Calculated properties

According to RPBE at r2SCAN's lattice, the vacancy–P complex (V_{O}–P_{Si}) in alpha-quartz SiO2 (charge +1, C1 symmetry, local vibrational mode: the only one, mainly a stretch of O-P, in a phonon gap) (remark: its lab check passed, but had no case like this) has a harmonic frequency of 961 cm⁻¹.
At the hybrid DFT (HSE06) level, a silicon dangling bond (three carbon neighbors) with added hydrogen near the interface between SiO2 and the (1-100) face of 4H-SiC (Δz = 0.4 Å into 4H-SiC from interface 2) (remark: one site in one model; a lower structure may be missing; the defect moves or rebonds away from this site; this method missed its lab check) shows a binding energy (positive if bound) relative to interstitial H 2.9 Å into the 4H-SiC (Fermi level at the VBM of 4H-SiC) of -0.31 eV.
At the DFT (r2SCAN) level, an O atom (bonded to 2 In and 1 Zn; 3.18 Å from the defect) at interstitial H (charge -1; as a hydroxyl; nearest metals Zn at 2.4 Å, Ga at 2.7 Å, In at 2.8 Å, In at 2.9 Å and Zn at 3.3 Å) in InGaZnO4 in the amorphous state (remark: not checked against measurements; a learned potential made the glass; metals trap two of the electrons, and in HSE06 such forms are almost never as stable as charge +1; includes a lasting rearrangement of the glass; without the cell's charged background, about 0.2 eV higher per unit of positive charge; with the core hole its sign may differ) shows an initial-state ΔBE(O 1s) vs. the O mean in the defect-free film of -0.37 eV and a defect-induced initial-state shift in the O 1s binding energy of the same atom of -0.21 eV.
According to RPBE on r2SCAN geometries, Ag diffusion by exchange with a vacancy in TiAlN2 in I41/amd (ordered compound, not a random alloy, X_N–V_N pair (X = migrating atom)) (remark: the same calculation in r2SCAN missed its lab check) has an Ea for diffusion at constant cv of 2.20 eV.
According to RPBE//rev-vdW-DF2, the reaction H2* + Cl* → HCl* + H* on Mo/Si-terminated tetragonal MoSi2(110) (remark: not checked against measurements) has a surface reaction energy ΔE, each adsorbate in its own cell of 1.30 eV.
According to transition-state theory on PBE0-D3(BJ) on r2SCAN+rVV10 geometries, one Kr atom in Si36F8O68 model of FSG (SiOF) containing 7 atom % F (remark: not checked against measurements; the glass is a bond-switching model; uncertain by an order of magnitude or more; a real film may be far more permeable) has a lg P at 200 °C (permeability P in mol/(m·s·Pa), dilute permeant, median over 5 cells) of -25.3, a lg P at 400 °C (permeability P in mol/(m·s·Pa), dilute permeant, median over 5 cells) of -22.0 and a lg P at 900 °C (permeability P in mol/(m·s·Pa), dilute permeant, median over 5 cells) of -18.6.
According to ωB97M-V//ωB97X-D3(BJ), gaseous Mo(C4H6) (name: (butadiene)molybdenum) (remark: a ground state's spin is unsure) has a cation relaxation energy (E_relaxed − E_neutral geometry) of -0.34 eV and an energy change of the anion on relaxation from the neutral geometry of -0.06 eV.
At the DFT (r2SCAN) level, polar orthorhombic (Pca21) HfO2 with Ca on 3.12% of the cation sites and compensating vacancies on 1.56% of the O sites (Hf31CaO63 SQS (one configuration), (111) film strained biaxially by -1%, collective polarization reversal, anions crossing the cation planes, Pbcm-mediated) (remark: the same calculation in r2SCAN+rVV10 missed its lab check; real films switch at far lower fields) shows a theoretical intrinsic coercivity from the steepest slope of the polarization-reversal path, forward of 20.2 MV/cm and an intrinsic coercive field from the maximum slope of the switching path, backward of 19.6 MV/cm.
At the DFT (LDA) level, a rock-salt MgO supercell with 5 of its 16 Mg atoms replaced by Be (1 SQS cell, unstressed, sp. gr. P1, apc ≤ bpc ≤ cpc, monodomain, 0 K, const. strain) (remark: not checked against measurements; r2SCAN+rVV10 misses the rise in permittivity seen in real (Be,Mg)O films) shows a large-signal permittivity along a over ±1 MV/cm of 12.8, an a-axis polarisation induced by a field of 1 MV/cm in the less polarisable sense of 1.01 μC/cm², a Wst (1 MV/cm, E ∥ a, stiffer sense) of 0.50 J/cm³, an induced polarization along the a axis at 1 MV/cm for the softer field polarity of 1.07 μC/cm² and an energy stored per unit volume at 1 MV/cm along a, in the more easily polarised sense of 0.54 J/cm³.
According to r2SCAN+rVV10 with HSE06 band edges, a Ge-on-S substitution (Ge_{S}) in 1T-HfS2 in P-3m1 (remark: a further charge may be stable) has a most positive stable charge state of 4 e.
According to PBEsol on rescaled r2SCAN geometries, a freestanding 0.59 nm (001) film of NbAs in I41md (thickness: 4 atomic layers, termination: asymmetric (Nb on top), adsorbate: Cl (ordered, top side only), coverage: 8.3 atoms/nm²) (remark: not checked against measurements) has a surface binding energy per adsorbed Cl atom with respect to ½ Cl2 (negative if favourable, not ZPE-corrected) of -3.35 eV.
According to r2SCAN+rVV10, F-doped, Ti-deficient anatase TiO2 (4 F_O + 1 V_Ti in 16 f.u.) (relaxed to zero stress, lowest-energy configuration sampled, SG C2) (remark: not checked against measurements) has a mean bond distance around Ti of 1.937 Å, a shortest Ti bond length of 1.795 Å, an effective CN of Ti atoms of 5.9, a maximum Ti displacement from the ideal position of 0.11 Å, a maximum O displacement from the ideal position of 0.07 Å and a maximum F displacement from the ideal position of 0.27 Å.
At the DFT (r2SCAN) level, an In atom (bonded to 5 O; 3.10 Å from the defect) at interstitial H (charge -1; as H on metal; nearest metals In at 1.9 Å, In at 2.0 Å, In at 2.9 Å, In at 3.1 Å and In at 3.1 Å) in In2O3 in the amorphous state (remark: such values missed their lab check, which had only other elements; a learned potential made the glass; usually not the lowest form at this charge) shows a ¹¹⁵In nuclear quadrupole coupling constant (C_Q) of 314 MHz and an electric field gradient asymmetry parameter of 0.58.
At the LAK on r2SCAN geometries level, Zn-doped InAs (F-43m, 5.6×10²⁰ cm⁻³, 3.12% of In sites substituted) (ordered doping with neutral centers, lattice parameters constrained to undoped r2SCAN+rVV10 values, excluding spin-orbit coupling) (remark: not checked against measurements) shows a Fermi energy below the valence band edge for jellium doping of the pure host to the same hole density of 0.175 eV.
According to a collision-limit estimate on CCSD(T)//PBE0-D3(BJ), the gas-phase reaction LaCl2 → LaCl + Cl (remark: not checked against measurements; a ground state's spin is unsure) has a maximum possible log10 k∞ at 200 °C, k∞ in s⁻¹ of -38.0, a maximum possible log10 k∞ at 300 °C, k∞ in s⁻¹ of -28.7 and a maximum possible log10 k∞ at 400 °C, k∞ in s⁻¹ of -22.1.
According to r2SCAN+rVV10//rev-vdW-DF2, the ligand dissociation step Al(C2H5)(acac)(ad) → Al(C2H5)(ad) + acac(ad) on the Al/Co-terminated (110) face of CoAl (acac: acetylacetonate) (remark: this method puts whole depositions too far uphill; the program warned about an electronic state; the slab's lower magnetic state isn't used) has a surface reaction energy ΔE, each adsorbate in its own cell of 0.40 eV.